## amorphous phase of In-Ga-Zn-O with 3:1:2 cation stoichiometry, O atom (bonded to 2 In and 1 Zn; 2.67 Å from the defect) at an O vacancy holding one H (charge -1; as H on metal; the missing O was bonded to 4 In; nearest metals In at 1.9 Å, In at 2.0 Å, In at 2.3 Å, In at 2.3 Å and Ga at 3.5 Å)
DFT (r2SCAN) results
remark: such values missed their lab check; a learned potential made the glass; metals trap two of the electrons, and in HSE06 such forms are almost never as stable as charge +1
¹⁷O quadrupole coupling C_Q (eQV_zz/h): 5.58 MHz
quadrupolar asymmetry parameter η<sub>Q</sub>: 0.32